Computed values

| formula | space group | case | functional | remark | result | measured |
|---|---|---|---|---|---|---|
| tetragonal MoCs2OCl5 | #107 | - | DFT (PBEsol) | - | formation energy -1.68 eV/atom | - |
| trigonal Ir9Ti2Hf | #164 | - | DFT (r2SCAN) | - | density of states within about 0.4 eV of the Fermi energy 0.678 states/eV per atom; isotropic shear modulus μ (Hill approximation) 174.0 GPa; polycrystalline Young's modulus (Hill) 440.8 GPa; max. Γ phonon freq. (computed cell) 254.6 cm^-1; mixing energy relative to TiIr3 and HfIr3 in the Pm-3m structure 9.261 meV/atom; Voigt-Reuss-Hill Poisson ratio ν_VRH 0.267 | - |
| NaLi2LaP2 | P-3m1 | - | DFT (PBEsol) | - | C13 26.21 GPa; C33 83.37 GPa; C44 49.29 GPa; Voigt-Reuss-Hill Poisson ratio ν_VRH 0.173; longitudinal acoustic velocity (polycrystalline average) 5.672 km s⁻¹; transverse acoustic velocity vT in polycrystalline form 3.567 km s⁻¹ | - |
| Ge7C | Amm2 | -0.8% biaxial strain in the (001) plane | SOGGA | - | density of states within about 0.2 eV of the Fermi energy 0.132 states/eV per atom; elastic strain energy 1.094 meV/atom; average of the two in-plane principal stresses (tension taken as positive) -1.092 GPa | - |
| monoclinic ordered MnS0.75Se0.25 | #8 | - | PET-OMat-S (machine-learned potential) | not the ground state | isotropic shear modulus μ (Hill approximation) 19.30 GPa; polycrystalline Young's modulus (Hill) 51.53 GPa; Voigt-Reuss-Hill Poisson ratio ν_VRH 0.335; longitudinal acoustic velocity (polycrystalline average) 4.714 km s⁻¹; transverse acoustic velocity vT in polycrystalline form 2.346 km s⁻¹; Debye temperature from elastic constants 274.1 K | - |
| Ta4As5P3 | P1 | - | optB88-vdW | doubtful: it includes the strain energy of another functional's geometry | mixing energy relative to TaP2 and TaAs2 in the C2/m structure 14.31 meV/atom | - |
| Sr6SnSiNF | F-43m | - | GW (G0W0@r2SCAN) | - | calculated Eg (direct) 0.451 eV | - |
| trigonal Al3Ga3TeSe2S3 | #157 | (0001)-plane biaxial strain: +2%, cell clamped out of plane | HSE06+D3(BJ) | - | calculated band gap 1.88 eV | - |
| rhombohedral InAuLi2Cl6 | #146 | - | DFT (PBEsol) | - | static dielectric constant κ 10.3 | - |
| tetragonal CuNaS | #129 | - | mBEEF | - | formation energy -0.72 eV/atom | - |
| Ge4SSe3 | R-3m | - | DFT (r2SCAN) | - | formation energy -0.14 eV/atom | - |
| HfPt2Se4Te2 | P-3m1 | on the lattice of TiPt2Se4Te2 | r2SCAN+rVV10 | doubtful | density of states within about 0.2 eV of the Fermi energy 0.258 states/eV per atom | - |
| SrSbBiO6 | P312 | +1.5% uniaxial strain along [11-20] | DFT (r2SCAN) | - | static dielectric constant κ 9.9 | - |
| ZrTiTe4 | P2/m | +1.8% shear strain between [010] and [100] | rVV10 | doubtful | density of states within about 0.2 eV of the Fermi energy 0.382 states/eV per atom | - |
| rhombohedral GaBiO3 | #148 | - | HSE06+D3(BJ) | - | C13 30.65 GPa; C33 32.80 GPa; C44 28.29 GPa; Voigt-Reuss-Hill Poisson ratio ν_VRH 0.235; longitudinal acoustic velocity (polycrystalline average) 3.688 km s⁻¹; transverse acoustic velocity vT in polycrystalline form 2.170 km s⁻¹ | - |
| cubic perovskite FeBaO3 | - | under biaxial strain of -1.2% in the (111) plane | DFT (r2SCAN) | without LO-TO splitting | highest Γ-point phonon frequency 470 cm^-1 | - |
| trigonal SnLi2N2 | #164 | - | QSGW | - | calculated band gap 3.77 eV | - |
| B3 beryllium monosulfide | - | - | AFQMC | - | cohesive energy 4.571 eV/atom | cohesive energy = 824 kJ/mol, or 4.27 eV per atom (heats of formation) |
| monoclinic SnCaBa2Se3S | #6 | - | hybrid DFT (HSE06) | - | calculated band gap 2.21 eV | - |
| Cs2TlGaCl6 | Fm-3m | - | DFT (PBEsol) | - | formation energy -1.54 eV/atom | - |
| TiW2CN2 | Amm2 | - | PET-OMAD-S (machine-learned potential) | without LO-TO splitting | highest Γ-point phonon frequency 666 cm^-1 | - |
| rhombohedral BiAsSe3 | #160 | P = 3 GPa | DFT (LDA) | - | minimum optical phonon frequency ω_min at the Γ point (imaginary modes negative) 61.70 cm^-1 | - |
| rutile vanadium(IV) oxide | - | P = 10 GPa | DFT (LDA) | - | total magnetic moment per atom 0.29 μB per atom | - |
| hexagonal InZr4B2S | #187 | - | DFT (PBEsol) | - | minimum optical phonon frequency ω_min at the Γ point (imaginary modes negative) 72.48 cm^-1; phonon-limited basal-plane resistivity at 300 K 32.85 μΩ-cm; ρc (phonon-limited, 300 K) 325.2 μΩ-cm; electron-phonon coupling parameter 0.728; 300 K electron mean free path 4.110 nm | - |
| monoclinic Au5W | #10 | - | AM05 | - | density of states within about 0.4 eV of the Fermi energy 0.843 states/eV per atom | - |
| SnCd3Te4 | I-42m | - | DFT (PBEsol) | - | calculated band gap 0.59 eV | - |
| orthorhombic Ir2RuW | #38 | - | DFT (PBEsol) | - | density of states within about 0.2 eV of the Fermi energy 0.415 states/eV per atom; isotropic shear modulus μ (Hill approximation) 226.5 GPa; polycrystalline Young's modulus (Hill) 565.8 GPa; Voigt-Reuss-Hill Poisson ratio ν_VRH 0.249; longitudinal acoustic velocity (polycrystalline average) 5.870 km s⁻¹; transverse acoustic velocity vT in polycrystalline form 3.393 km s⁻¹ | - |
| orthorhombic Al3PAs2 | #44 | - | DFT (PBEsol) | - | minimum optical phonon frequency ω_min at the Γ point (imaginary modes negative) 92.18 cm^-1; mean clamped-ion dielectric constant 9.099; mean κ_lat (T = 300 K) 43.54 W/m-K; average lattice thermal conductivity of the isotopically pure crystal at 300 K 43.54 W/m-K; zero-frequency electronic refractive index (directional average) 3.016 | - |
| monoclinic CaV2O6 (calcium metavanadate) | #12 | - | DFT (r2SCAN) | doubtful: two programs disagree under PBEsol | volume 14.2 Å³/atom | - |
| RuCuAl | I4mm | - | optB86b-vdW | - | density of states within about 0.2 eV of the Fermi energy 1.002 states/eV per atom; average Fermi velocity 2.882 10⁵ m/s | - |
| Zr2TiAuN | P4/mmm | - | AM05 | - | volume 16.0 Å³/atom | - |
| triclinic In3TlH4Se4 | #1 | - | MACE-MPA-0+D3(BJ) (machine-learned potential) | - | minimum optical phonon frequency ω_min at the Γ point (imaginary modes negative) 30.97 cm^-1 | - |